Relaxed structures from a DFT study of these cases:
- F on N's site with added H near the interface of Al2O3 on GaN(0001)
- F on N's site near the interface of Al2O3 on GaN(0001)

They can include metastable forms and reference structures, such as a clean host or a free molecule. Learned potentials proposed many of the starting structures, and made any amorphous part.

A periodic cell (Al52FGa75H5N74O79, net moment 1 μB), relaxed in r2SCAN:
286
Lattice="11.4785 0 0 -0.4415 11.47 0 -0.3313 -0.3754 23.6772" pbc="T T T"
N 7.863 5.484 0.019
N 0.792 10.077 0.024
N 8.738 2.443 0.093
N 2.526 3.99 0.059
N 10.952 4.771 0.095
N 6.961 8.543 0.141
N 6.538 0.155 0.219
N 0.333 1.671 0.165
N 4.748 6.253 0.15
N 1.686 7.048 0.234
N 3.904 9.354 0.182
N 10.044 7.821 0.277
N 9.153 10.874 0.273
Ga 5.16 1.47 0.649
Ga 2.152 2.179 0.678
Ga 10.475 2.993 0.743
Ga 7.357 3.724 0.656
Ga 4.312 4.453 0.726
Ga 2.541 10.613 0.736
Ga 8.3 0.718 0.834
Ga 1.22 5.225 0.774
Ga 9.578 5.989 0.782
Ga 6.558 6.734 0.75
Ga 3.481 7.559 0.805
Ga 0.341 8.343 0.811
Ga 5.667 9.812 0.822
Ga 10.963 11.324 0.784
Ga 8.686 9.069 0.873
N 5.185 1.424 2.637
N 2.109 2.176 2.645
N 10.502 2.945 2.694
N 7.396 3.708 2.654
N 4.309 4.463 2.683
N 1.224 5.234 2.713
N 9.611 5.997 2.731
N 6.535 6.762 2.707
N 3.438 7.54 2.748
N 0.351 8.309 2.743
N 2.54 10.595 2.709
N 10.953 11.351 2.726
N 8.291 0.669 2.76
N 8.73 9.07 2.793
N 5.647 9.83 2.767
Ga 6.51 0.175 3.338
Ga 3.433 0.92 3.313
Ga 0.353 1.674 3.341
Ga 8.727 2.463 3.349
Ga 5.643 3.193 3.312
Ga 2.55 3.948 3.326
Ga 7.844 5.474 3.342
Ga 4.771 6.24 3.322
Ga 10.934 4.722 3.356
Ga 1.66 7.015 3.353
Ga 10.063 7.779 3.379
Ga 6.97 8.535 3.377
Ga 3.868 9.33 3.37
Ga 0.785 10.083 3.386
Ga 9.18 10.862 3.387
N 6.526 0.17 5.288
N 3.427 0.915 5.277
N 0.349 1.656 5.302
N 8.737 2.441 5.305
N 5.648 3.188 5.276
N 2.549 3.942 5.28
N 10.923 4.709 5.303
N 7.849 5.487 5.297
N 4.774 6.237 5.276
N 1.641 6.992 5.294
N 10.076 7.777 5.333
N 6.994 8.542 5.322
N 0.77 10.06 5.337
N 9.186 10.849 5.34
N 3.87 9.311 5.378
Ga 8.298 0.66 5.947
Ga 5.186 1.421 5.935
Ga 7.409 3.709 5.936
Ga 4.316 4.454 5.904
Ga 1.21 5.201 5.93
Ga 6.533 6.758 5.936
Ga 3.403 7.446 5.876
Ga 5.706 9.854 5.872
Ga 2.505 10.635 5.915
Ga 2.101 2.174 5.956
Ga 10.505 2.926 5.954
Ga 9.611 5.995 5.95
Ga 0.357 8.268 6.005
Ga 8.767 9.056 5.973
Ga 10.947 11.354 5.992
N 8.292 0.637 7.903
N 5.168 1.419 7.888
N 2.102 2.145 7.921
N 10.506 2.898 7.914
N 7.412 3.716 7.889
N 4.312 4.479 7.853
N 1.192 5.154 7.854
N 9.605 6.004 7.906
N 6.535 6.787 7.888
N 3.387 7.46 7.858
N 8.779 9.056 7.934
Ga 3.896 9.263 7.942
N 5.68 9.856 7.852
N 2.537 10.587 7.917
N 0.378 8.245 7.969
N -0.5 11.327 7.956
Ga 6.513 0.188 8.537
Ga 8.73 2.424 8.527
Ga 5.634 3.211 8.489
Ga 2.562 3.937 8.505
Ga 10.89 4.699 8.528
Ga 7.848 5.503 8.548
Ga 4.769 6.26 8.476
Ga 6.995 8.576 8.51
Ga 3.424 0.9 8.596
Ga 0.35 1.639 8.616
Ga 10.09 7.757 8.604
Ga 0.794 10.018 8.632
Ga 9.198 10.854 8.573
Ga 1.634 6.886 8.703
H 3.519 9.64 9.787
N 5.624 3.263 10.416
N 4.781 6.328 10.413
N 6.97 8.663 10.448
N 6.487 0.267 10.483
N 8.729 2.452 10.466
N 2.589 3.992 10.474
N 10.843 4.733 10.498
N 7.818 5.532 10.518
N 9.206 10.887 10.526
N 3.376 0.941 10.565
N 0.34 1.652 10.625
N 10.076 7.758 10.585
N 0.793 10.045 10.618
N 3.823 9.469 10.738
Ga 1.208 5.339 10.803
Ga 7.385 3.717 11.043
Ga 10.465 2.948 11.119
Ga 4.353 4.547 11.062
Ga 6.543 6.855 11.1
Ga 8.744 9.123 11.114
Ga 5.698 9.975 11.093
Ga 8.28 0.689 11.168
Ga 5.142 1.536 11.162
Ga 2.102 2.271 11.208
Ga 3.663 7.635 11.184
Ga -0.103 -0.139 11.31
Ga 9.546 5.994 11.286
Ga 2.444 10.723 11.37
Ga 0.157 8.445 11.482
F 1.859 7.532 11.761
H 8.296 0.617 12.702
O 1.021 5.133 12.699
O 4.832 1.935 12.933
O 7.313 3.39 12.874
O 4.781 4.782 12.899
O 6.665 7.389 12.857
O 4.071 7.516 12.944
O 9.064 9.026 12.947
O 5.424 10.007 12.91
O 1.832 2.554 13.052
O 10.374 3.036 13.057
O 9.066 6.141 13.149
O -0.232 10.73 13.104
O 2.571 10.883 13.219
O 0.071 7.936 13.318
Al 5.6 3.319 13.734
Al 0.474 3.695 13.733
Al 8.205 7.688 13.701
Al 8.723 2.922 13.873
Al 4.077 6.055 13.948
Al 0.834 6.431 13.875
Al 5.399 8.378 13.858
Al 4.234 10.863 13.949
Al 10.537 9.277 14.156
Al 1.118 11.226 14.382
Al 2.766 2.501 14.582
O 8.599 1.352 14.746
O 2.431 6.234 14.697
O -0.284 5.268 14.779
Al 9.346 5.738 14.936
O 6.981 8.614 14.896
O 5.461 0.509 15.037
O 4.088 3.662 14.998
O 4.314 9.412 14.991
O 0.344 0.871 15.138
O 5.11 6.814 15.128
O 9.587 7.65 15.136
O 6.612 3.005 15.237
O 8.973 4.016 15.187
O 2.932 0.869 15.312
O 0.686 9.725 15.293
O 9.414 10.286 15.265
Al 10.088 0.551 15.378
O 1.28 3.25 15.358
Al 6.972 1.2 15.602
O 7.549 5.945 15.693
Al 7.943 9.65 15.996
Al 6.514 7.309 16.18
Al 7.454 4.228 16.299
Al 4.432 0.884 16.522
Al 2.433 6.521 16.46
Al 0.584 2.004 16.632
Al -0.112 5.049 16.585
O 7.205 11.109 16.562
Al 4.347 4.005 16.733
Al 4.076 9.176 16.677
O 2.582 8.245 16.817
O 10.282 1.459 16.856
O 9.77 5.814 16.949
O 0.766 6.497 16.863
Al 0.973 9.121 16.911
Al 9.61 7.597 17.045
O 7.961 8.279 17.134
O 6.111 1.466 17.221
O 3.797 2.425 17.309
O 5.922 4.548 17.386
O 3.228 5.256 17.4
O 5.326 8.074 17.372
O 10.763 8.889 17.445
O -0.024 3.566 17.52
O 3.947 10.775 17.457
O 8.491 3.829 17.778
Al 7.108 0.389 18.088
O 1.458 1.391 18.095
Al 9.528 2.465 18.051
O 1.549 9.864 18.487
Al 9.071 5.355 18.695
O 8.463 1.192 18.774
Al 3.341 2.356 19.015
O 9.69 7.202 18.999
Al 5.058 7.683 19.079
Al 10.26 9.311 19.122
Al 1.514 -0.002 19.196
Al 5.898 4.652 19.216
O 5.882 10.794 19.249
O 2.138 3.688 19.338
O 8.666 10.124 19.343
O -0.645 11.022 19.308
Al 0.309 3.456 19.378
Al 2.91 5.34 19.358
O 4.637 6.014 19.427
O 1.657 6.652 19.45
O 3.728 8.816 19.417
Al 4.066 10.659 19.357
O 10.544 2.196 19.509
O 10.7 4.947 19.476
O 3.378 0.618 19.584
Al 9.845 0.498 19.676
O 4.832 3.272 19.683
O 7.542 5.216 19.706
Al 1.928 8.452 19.655
Al -0.202 6.662 19.817
O 6.493 8.093 19.937
Al 7.097 9.69 19.858
O 0.101 8.502 20.077
O 1.567 -0.276 21.128
O 6.731 2.07 21.33
O 0.537 3.605 21.298
O 3.032 5.141 21.291
O 3.96 10.623 21.311
O 9.317 0.621 21.407
O 3.398 2.285 21.523
O 5.806 4.774 21.517
O 2.03 8.652 21.469
Al 5.249 2.934 21.558
O 8.956 3.847 21.566
Al 7.605 5.13 21.645
O 10.786 6.319 21.556
O 7.227 9.761 21.628
Al 3.15 0.456 21.67
O 8.018 6.921 21.719
O 4.82 7.644 21.731
O 10.014 9.26 21.725
Al 0.465 9.594 21.758
Al 8.345 2.124 21.885
Al 2.231 3.642 21.852
Al 10.604 4.51 21.885
Al 6.627 8.067 21.881
Al 4.471 5.895 21.965
Al 3.656 9.004 22.006
Al 9.626 7.522 22.133
Al 8.754 10.472 22.135
H -0.02 1.269 22.821
H 6.246 -0.258 22.875
H 1.356 6.702 22.891
N 3.09 0.498 23.636
N 5.261 2.853 23.624

A periodic cell (Al52FGa75H5N74O79, charge +2, net moment 1 μB), relaxed in r2SCAN:
286
Lattice="11.4785 0 0 -0.4415 11.47 0 -0.3313 -0.3754 23.6772" pbc="T T T"
N 7.867 5.505 0.04
N 0.804 10.096 0.044
N 8.749 2.471 0.112
N 2.533 4.011 0.066
N 10.958 4.797 0.146
N 6.55 0.182 0.231
N 0.343 1.699 0.189
N 4.761 6.271 0.182
N 6.972 8.564 0.151
N 3.917 9.37 0.201
N 1.692 7.068 0.255
N 10.046 7.848 0.299
N 9.164 10.913 0.266
Ga 5.17 1.489 0.668
Ga 2.166 2.202 0.691
Ga 7.362 3.748 0.677
Ga 4.319 4.47 0.741
Ga 2.555 10.634 0.742
Ga 8.309 0.744 0.847
Ga 10.483 3.016 0.776
Ga 1.238 5.248 0.8
Ga 9.577 6.019 0.808
Ga 6.568 6.762 0.774
Ga 3.489 7.578 0.819
Ga 0.348 8.363 0.83
Ga 5.683 9.838 0.825
Ga 10.973 11.347 0.791
Ga 8.69 9.108 0.877
N 5.194 1.449 2.66
N 2.117 2.206 2.667
N 10.508 2.978 2.727
N 7.404 3.737 2.677
N 4.315 4.49 2.705
N 1.236 5.264 2.743
N 6.545 6.794 2.734
N 2.549 10.63 2.707
N 10.958 11.383 2.739
N 8.297 0.702 2.777
N 9.616 6.022 2.755
N 3.448 7.566 2.756
N 0.36 8.335 2.767
N 8.729 9.105 2.802
N 5.664 9.862 2.761
Ga 3.44 0.945 3.328
Ga 5.648 3.22 3.323
Ga 2.558 3.977 3.346
Ga 4.777 6.271 3.338
Ga 3.883 9.365 3.347
Ga 6.517 0.193 3.356
Ga 0.36 1.705 3.35
Ga 8.732 2.492 3.368
Ga 10.945 4.758 3.377
Ga 7.849 5.505 3.362
Ga 1.682 7.047 3.372
Ga 10.058 7.811 3.372
Ga 6.968 8.575 3.401
Ga 0.802 10.12 3.384
Ga 9.184 10.892 3.391
N 6.526 0.185 5.31
N 3.431 0.941 5.298
N 0.349 1.697 5.322
N 8.744 2.473 5.334
N 5.651 3.226 5.291
N 2.549 3.977 5.312
N 10.941 4.754 5.339
N 7.86 5.518 5.322
N 4.777 6.279 5.295
N 1.676 7.038 5.324
N 10.058 7.807 5.327
N 3.885 9.362 5.301
N 0.789 10.109 5.338
N 6.979 8.587 5.352
N 9.186 10.88 5.35
Ga 8.291 0.683 5.949
Ga 5.197 1.45 5.926
Ga 7.408 3.743 5.945
Ga 4.322 4.497 5.91
Ga 1.23 5.253 5.946
Ga 6.539 6.794 5.942
Ga 3.456 7.566 5.889
Ga 0.341 8.31 5.93
Ga 5.649 9.873 5.939
Ga 2.561 10.625 5.931
Ga 11.39 -0.082 5.963
Ga 2.109 2.2 5.959
Ga 10.51 2.971 5.968
Ga 9.618 6.032 5.968
Ga 8.755 9.087 5.975
N 3.474 7.572 7.835
N 8.292 0.668 7.915
N 5.183 1.45 7.881
N 2.095 2.189 7.946
N 7.408 3.747 7.907
N 4.31 4.505 7.868
N 1.218 5.242 7.929
N 9.62 6.038 7.939
N 6.55 6.81 7.9
N 0.342 8.299 7.885
N 8.78 9.082 7.945
N 5.652 9.887 7.898
N 2.549 10.61 7.894
N -0.084 -0.098 7.953
N 10.514 2.962 7.95
Ga 6.51 0.205 8.543
Ga 3.44 0.911 8.528
Ga 8.724 2.455 8.517
Ga 5.629 3.23 8.492
Ga 2.566 3.984 8.519
Ga 4.775 6.292 8.461
Ga 1.714 7.043 8.469
Ga 6.984 8.611 8.504
Ga 3.893 9.344 8.49
Ga 0.787 10.072 8.472
Ga 0.334 1.671 8.588
Ga 10.916 4.765 8.57
Ga 7.855 5.533 8.553
Ga 10.098 7.796 8.62
Ga 9.178 10.875 8.561
H 1.604 8.83 10.071
N 5.604 3.242 10.434
N 4.78 6.29 10.402
N 6.974 8.655 10.448
N 3.914 9.34 10.449
N 1.078 9.641 10.448
N 6.46 0.258 10.511
N 3.419 0.866 10.489
N 8.696 2.448 10.457
N 2.592 3.942 10.5
N 7.827 5.536 10.53
N 9.171 10.877 10.532
N 0.311 1.628 10.633
N 10.853 4.757 10.565
N 10.082 7.784 10.608
Ga 7.365 3.729 11.032
Ga 2.152 2.134 11.105
Ga 10.389 2.953 11.139
Ga 4.363 4.542 11.078
Ga 6.524 6.853 11.074
Ga 3.644 7.601 11.137
Ga 8.71 9.099 11.128
Ga 5.66 9.93 11.081
Ga 8.22 0.698 11.184
Ga 5.121 1.526 11.183
Ga 1.15 4.926 11.199
Ga 2.629 10.575 11.181
Ga 9.528 6.042 11.331
Ga 11.18 -0.021 11.409
F 1.811 6.74 11.491
Ga 0.021 8.553 11.683
H 8.317 0.596 12.718
O -0.173 10.259 12.743
O 7.261 3.364 12.848
O 6.564 7.376 12.836
O 1.973 2.195 12.929
O 4.748 4.807 12.914
O 3.921 7.567 12.93
O 5.327 10.038 12.888
O 4.677 2.006 12.974
O 10.274 2.877 13.045
O 0.933 4.609 12.985
O 9.045 8.922 12.957
O 2.557 10.753 13.04
O 9.027 6.127 13.185
O 0.148 7.684 13.33
Al 8.098 7.636 13.702
Al 0.499 2.835 13.761
Al 5.6 3.357 13.76
Al 5.321 8.421 13.84
Al 8.638 2.936 13.921
Al 0.803 6.11 13.931
Al 4.035 6.099 13.927
Al 4.128 10.895 13.989
O 0.177 0.867 14.236
Al 1.137 11.097 14.194
Al 3.066 2.265 14.345
Al 10.493 9.066 14.253
O 2.417 6.127 14.72
O 8.62 1.364 14.798
O 6.955 8.617 14.858
O 5.467 0.564 15.004
O 4.161 3.558 15.001
O -0.338 5.387 15.031
Al 9.356 5.764 14.987
O 4.317 9.457 15.007
O 3.008 0.608 15.149
O 5.066 6.861 15.098
Al 10.185 0.59 15.197
O 6.686 2.999 15.199
O 8.961 4.053 15.19
O 9.556 7.69 15.182
O 0.595 9.702 15.233
O 9.43 10.326 15.19
O 1.487 2.875 15.282
Al 6.989 1.19 15.595
O 7.526 5.974 15.699
Al 7.955 9.666 15.923
Al 6.48 7.341 16.169
Al 7.452 4.238 16.305
Al 2.464 6.568 16.45
O 7.143 11.072 16.493
Al 4.501 0.86 16.555
O 10.646 1.589 16.613
Al 4.307 3.974 16.728
O 2.641 8.284 16.738
Al 4.107 9.211 16.698
Al 0.853 2.267 16.822
Al -0.131 5.329 16.766
O 0.765 6.822 16.909
Al 0.924 8.943 16.875
O 9.694 5.9 17.068
O 7.896 8.348 17.128
O 6.152 1.476 17.221
Al 9.521 7.675 17.162
O 3.778 2.375 17.299
O 5.904 4.511 17.368
O 3.169 5.238 17.379
O 5.316 8.066 17.378
O 10.687 8.976 17.441
O 0.246 3.797 17.53
O 4.013 10.791 17.5
O 8.556 3.792 17.744
Al 9.623 2.415 17.858
Al 7.147 0.351 18.041
O 1.577 1.445 18.21
O 1.537 9.813 18.44
O 8.622 1.107 18.521
Al 9.047 5.32 18.735
Al 3.322 2.323 19.037
O 9.682 7.306 19.076
Al 5.072 7.686 19.091
Al 1.576 -0.049 19.209
Al 5.879 4.638 19.204
Al 10.291 9.354 19.152
O 5.949 10.822 19.268
O -0.599 11.071 19.296
O 10.59 2.252 19.357
Al 0.321 3.55 19.434
O 2.163 3.701 19.418
Al 2.916 5.356 19.395
O 4.637 6.012 19.397
O 3.752 8.833 19.428
O 8.708 10.164 19.4
Al 4.14 10.662 19.409
O 10.704 5.019 19.455
O 1.654 6.661 19.466
Al 9.892 0.542 19.648
O 3.429 0.585 19.619
O 4.829 3.26 19.677
O 7.526 5.196 19.697
Al 1.95 8.466 19.665
Al -0.213 6.722 19.868
O 6.509 8.104 19.943
Al 7.141 9.69 19.871
O 0.131 8.542 20.109
O 1.607 -0.294 21.135
O 6.755 2.105 21.323
O 0.516 3.644 21.319
O 3.043 5.17 21.318
O 4.012 10.622 21.35
O 9.335 0.682 21.369
O 3.406 2.29 21.533
O 5.804 4.784 21.527
O 2.058 8.648 21.487
Al 5.256 2.945 21.562
O 8.974 3.882 21.578
O 10.787 6.341 21.59
O 7.251 9.773 21.641
Al 3.182 0.455 21.686
Al 7.599 5.143 21.666
O 8.022 6.926 21.727
O 4.839 7.645 21.738
O 10.033 9.286 21.747
Al 2.239 3.658 21.848
Al 0.492 9.594 21.782
Al 8.357 2.162 21.909
Al 6.639 8.083 21.894
Al 10.604 4.548 21.959
Al 4.483 5.905 22.004
Al 3.678 9.004 22.029
Al 8.774 10.514 22.118
Al 9.62 7.553 22.152
H -0.014 1.305 22.845
H 6.255 -0.229 22.887
H 1.363 6.72 22.912
N 5.271 2.869 23.64
N 3.102 0.518 23.651

A periodic cell (Al52FGa75H5N74O79, net moment 1 μB), relaxed in r2SCAN:
286
Lattice="11.4785 0 0 -0.4415 11.47 0 -0.3313 -0.3754 23.6772" pbc="T T T"
N 7.854 5.495 0.028
N 0.791 10.085 0.034
N 8.732 2.455 0.105
N 2.522 4.003 0.064
N 10.948 4.782 0.116
N 6.958 8.554 0.148
N 6.534 0.169 0.226
N 0.331 1.683 0.176
N 4.746 6.263 0.165
N 1.68 7.06 0.245
N 3.902 9.362 0.186
N 10.039 7.834 0.292
N 9.15 10.891 0.281
Ga 5.155 1.481 0.665
Ga 2.152 2.191 0.686
Ga 7.348 3.737 0.67
Ga 4.309 4.463 0.738
Ga 2.541 10.624 0.741
Ga 8.292 0.73 0.849
Ga 10.469 3.002 0.758
Ga 1.22 5.238 0.79
Ga 9.568 6.002 0.793
Ga 6.553 6.749 0.77
Ga 3.477 7.57 0.814
Ga 0.338 8.354 0.83
Ga 5.664 9.826 0.827
Ga 10.962 11.335 0.794
Ga 8.677 9.086 0.885
N 5.179 1.437 2.655
N 2.105 2.189 2.655
N 10.492 2.96 2.706
N 7.388 3.725 2.667
N 4.306 4.484 2.698
N 1.219 5.254 2.733
N 9.599 6.012 2.74
N 6.525 6.784 2.728
N 2.534 10.614 2.704
N 10.946 11.366 2.735
N 8.279 0.684 2.774
N 3.432 7.557 2.751
N 0.346 8.324 2.764
N 8.713 9.087 2.806
N 5.642 9.849 2.762
Ga 3.427 0.928 3.333
Ga 0.347 1.69 3.347
Ga 5.634 3.208 3.326
Ga 2.548 3.961 3.332
Ga 4.758 6.264 3.348
Ga 6.499 0.179 3.366
Ga 8.715 2.477 3.362
Ga 10.923 4.739 3.359
Ga 7.831 5.493 3.359
Ga 1.666 7.037 3.379
Ga 10.047 7.797 3.38
Ga 6.949 8.563 3.409
Ga 3.863 9.352 3.368
Ga 0.789 10.107 3.395
Ga 9.171 10.878 3.398
N 6.508 0.17 5.318
N 3.419 0.917 5.296
N 0.338 1.678 5.307
N 8.721 2.455 5.319
N 5.636 3.213 5.29
N 2.546 3.954 5.286
N 10.91 4.729 5.308
N 7.836 5.508 5.315
N 4.754 6.277 5.306
N 1.654 7.025 5.334
N 10.048 7.797 5.333
N 3.86 9.344 5.325
N 0.776 10.094 5.342
N 9.175 10.867 5.349
N 6.959 8.577 5.355
Ga 5.178 1.438 5.944
Ga 4.309 4.487 5.915
Ga 1.205 5.209 5.899
Ga 3.431 7.553 5.928
Ga 8.277 0.668 5.961
Ga 2.097 2.18 5.955
Ga 10.49 2.942 5.957
Ga 7.396 3.727 5.952
Ga 9.599 6.015 5.959
Ga 6.521 6.785 5.956
Ga 0.326 8.312 5.96
Ga 8.737 9.08 5.983
Ga 5.628 9.86 5.963
Ga 2.536 10.616 5.971
Ga 10.939 11.373 5.989
N 1.183 5.17 7.84
N 8.279 0.653 7.919
N 5.164 1.446 7.897
N 2.088 2.174 7.923
N 10.493 2.921 7.92
N 7.402 3.735 7.909
N 4.305 4.51 7.869
N 9.598 6.021 7.921
N 6.526 6.808 7.911
N 3.408 7.555 7.905
N 0.335 8.291 7.934
N 8.761 9.074 7.945
N 5.621 9.872 7.918
N 2.522 10.611 7.929
N -0.083 -0.121 7.952
Ga 1.639 6.959 8.365
Ga 8.719 2.436 8.537
Ga 5.622 3.229 8.508
Ga 2.56 3.955 8.497
Ga 10.878 4.715 8.533
Ga 4.756 6.294 8.496
Ga 6.97 8.61 8.527
Ga 3.852 9.354 8.536
Ga 6.498 0.203 8.56
Ga 3.415 0.918 8.575
Ga 0.334 1.654 8.607
Ga 7.835 5.523 8.563
Ga 10.066 7.778 8.614
Ga 0.783 10.06 8.615
Ga 9.183 10.87 8.585
H 1.442 6.493 9.97
N 5.614 3.272 10.443
N 4.76 6.344 10.437
N 6.477 0.292 10.518
N 3.392 0.934 10.539
N 8.721 2.45 10.479
N 2.598 3.982 10.474
N 10.823 4.718 10.519
N 7.816 5.538 10.538
N 6.979 8.671 10.47
N 3.873 9.435 10.484
N 9.208 10.889 10.54
N 0.329 1.644 10.613
N 10.101 7.756 10.594
N 0.797 10.037 10.592
Ga 1.153 5.113 10.939
Ga 10.447 2.914 11.146
Ga 7.383 3.719 11.053
Ga 4.361 4.569 11.085
Ga 6.541 6.868 11.111
Ga 8.75 9.123 11.128
Ga 5.664 9.979 11.08
Ga 8.273 0.683 11.191
Ga 5.118 1.549 11.191
Ga 2.106 2.214 11.17
Ga 3.737 7.727 11.217
Ga 2.532 10.638 11.225
Ga -0.085 -0.157 11.306
Ga 9.538 6.011 11.31
Ga 0.173 8.466 11.508
F 1.89 7.508 11.646
H 8.309 0.613 12.724
O 1.055 5.079 12.778
O 7.31 3.357 12.878
O 4.819 4.822 12.912
O 6.65 7.394 12.876
O 5.378 10.037 12.9
O 4.692 2.02 12.973
O 1.837 2.491 12.993
O 4.056 7.568 12.983
O 9.076 8.997 12.96
O 10.399 3.017 13.087
O -0.224 10.668 13.095
O 2.572 10.811 13.11
O 9.071 6.133 13.177
O 0.103 7.881 13.31
Al 8.195 7.676 13.715
Al 5.616 3.346 13.76
Al 0.531 3.608 13.78
Al 8.733 2.923 13.896
Al 0.854 6.402 13.931
Al 5.4 8.438 13.869
Al 4.111 6.09 13.953
Al 4.179 10.905 13.967
Al 10.548 9.229 14.177
Al 1.149 11.13 14.342
Al 2.929 2.401 14.418
O 2.468 6.219 14.704
O 8.66 1.35 14.762
O -0.24 5.24 14.844
O 6.991 8.634 14.899
O 5.546 0.522 15.001
O 4.144 3.643 14.989
Al 9.376 5.741 14.962
O 4.328 9.456 15.013
O 9.605 7.656 15.15
O 0.437 0.797 15.168
O 3.074 0.752 15.192
O 6.662 3.003 15.234
O 8.976 4.036 15.193
O 5.11 6.839 15.163
O 1.431 3.143 15.301
O 0.705 9.628 15.274
O 9.445 10.294 15.27
Al 10.167 0.555 15.383
Al 7.034 1.201 15.601
O 7.564 5.968 15.724
Al 7.969 9.666 15.989
Al 6.524 7.334 16.196
Al 7.458 4.242 16.304
Al 2.502 6.55 16.45
Al 4.505 0.877 16.501
Al 0.688 2.043 16.612
Al -0.065 5.169 16.649
O 7.236 11.114 16.573
Al 4.334 3.99 16.723
Al 4.12 9.209 16.699
O 10.363 1.567 16.806
O 0.787 6.69 16.774
O 2.666 8.249 16.835
Al 0.971 8.966 16.891
O 9.795 5.843 16.969
Al 9.591 7.62 17.073
O 7.96 8.307 17.14
O 6.155 1.477 17.214
O 3.815 2.393 17.279
O 5.914 4.536 17.379
O 3.197 5.237 17.394
O 5.358 8.102 17.397
O 0.156 3.659 17.494
O 10.742 8.906 17.453
O 3.998 10.8 17.481
O 8.513 3.847 17.776
Al 9.524 2.464 18.028
Al 7.126 0.384 18.091
O 1.528 1.409 18.105
O 1.54 9.823 18.461
O 8.5 1.185 18.747
Al 9.069 5.366 18.714
Al 3.308 2.327 18.973
O 9.675 7.207 19.017
Al 5.068 7.692 19.095
Al 10.286 9.35 19.123
Al 1.549 -0.025 19.172
Al 5.887 4.644 19.211
O 5.913 10.806 19.271
O -0.622 11.058 19.288
Al 0.331 3.492 19.365
O 2.159 3.687 19.372
Al 2.916 5.341 19.371
O 4.635 6.019 19.408
O 1.646 6.653 19.43
O 3.742 8.829 19.438
O 8.692 10.142 19.371
Al 4.099 10.668 19.385
O 10.566 2.23 19.464
O 10.714 4.97 19.453
O 3.391 0.605 19.598
Al 9.874 0.527 19.684
O 4.818 3.264 19.671
O 7.533 5.213 19.708
Al 1.935 8.456 19.657
Al -0.215 6.679 19.84
Al 7.123 9.691 19.87
O 6.505 8.1 19.951
O 0.099 8.511 20.088
O 1.58 -0.291 21.124
O 6.733 2.083 21.328
O 0.532 3.625 21.299
O 3.031 5.16 21.299
O 3.975 10.628 21.331
O 9.333 0.646 21.409
O 3.401 2.287 21.543
O 5.797 4.776 21.517
O 2.034 8.642 21.474
Al 5.239 2.934 21.553
O 8.958 3.858 21.572
O 10.777 6.322 21.568
O 7.24 9.768 21.64
Al 3.153 0.46 21.678
Al 7.597 5.136 21.652
O 8.018 6.924 21.728
O 4.825 7.644 21.734
O 10.021 9.272 21.743
Al 2.232 3.649 21.849
Al 0.473 9.594 21.773
Al 8.341 2.139 21.901
Al 10.604 4.516 21.913
Al 6.63 8.076 21.893
Al 4.472 5.899 21.985
Al 3.659 9.005 22.011
Al 9.621 7.534 22.148
Al 8.763 10.49 22.142
H -0.025 1.283 22.832
H 6.24 -0.239 22.882
H 1.347 6.714 22.902
N 3.087 0.507 23.643
N 5.258 2.861 23.634
